First-principles data

MgS2O7 in P-1 was studied in DD-RSH-CAM, where its calculated band gap equals 11.4 eV.
Within r2SCAN, MgZr4O9 in I-4 is found to have a density ρ of 5.49 g/cc, a decomposition energy ΔE_d (compound minus competing phases) of 40 meV/atom and an atomisation energy per atom of 7.15 eV per atom.
Y₇Th₂C₃N₃F₆ in P3m1 was studied in r2SCAN, where its formation energy equals -2.4 eV per atom.
Tl₂CuVSe₄ in C2/c was studied in r²SCAN+rVV10, where its calculated direct band gap equals 1.13 eV.
orthorhombic NaTaO3 in Pnma (ion: O, by: vacancy, directions: 1) was studied in a search for hops corrected in HSE06 (with a learned potential, which alone relaxed some or all structures) (remark: here with no correction for the supercell's size), where its E_m(V_O) along the lowest-barrier path (HSE06) equals 0.52 eV.
Within r2SCAN, LiMgCdGaO₄ in Pc is found to have a net magnetic moment μ of 0.0 μB per atom.
SrIrO3 in Cmmm was studied in r2SCAN, where its formation energy equals -1.8 eV per atom.
Within r²SCAN+rVV10, LiCaYMgS₄ in P2/m is found to have a net magnetic moment μ of 0.0 μB per atom.
La3BiS3 in P213 was studied in G0W0 from r²SCAN (with r²SCAN's spin-orbit coupling added), where its calculated G0W0+SOC direct band gap equals 1.39 eV and its calculated minimum direct gap minus fundamental gap from G0W0 with spin-orbit coupling equals 0.01 eV.
Na₂HfNbSi₂O₈(PO₄) in Cc was studied in HSE06, where its calculated direct band gap equals 4.60 eV and its calculated band gap with SOC equals 4.57 eV.
Na₃CuGa₄Si₈O₂₄ in P2 was studied in r2SCAN, where its net magnetic moment μ equals 0.0 μB per atom.
NaAlO₂ (sodium metaaluminate) in Cm was studied in r2SCAN, where its bulk modulus B equals 89 GPa.
Within r²SCAN+U, the (110) surface of wolframite-type MnMoO4 in P2/c is found to have a surface energy of 0.7 J/m2.
Within r2SCAN, LaRuIrSi₂ in P4/nmm is found to have a density ρ of 9.20 g/cc, an atomisation energy per atom of 6.32 eV per atom and a total density of states (TDOS) at E_F of 0.517 per eV per atom.
GaAl₅Sb₄As₂ in P4̄m2 was studied in HSE06 with spin-orbit coupling, where its calculated band gap equals 1.2 eV.
Within a search for hops corrected in HSE06 (with a learned potential, which alone relaxed some or all structures), Y₂In₄O₉ in P6₃cm (ion: Cu, by: interstitial, directions: 1) is found to have a HSE06 migration barrier of interstitial Cu along the lowest-energy path of 0.98 eV.